Calculated properties

Compound	Symmetry	Functional	Energy offset ΔE to the next same-spin valence band [eV]
Cs2OsCl2F4	Fmmm	r2SCAN+rVV10	0.55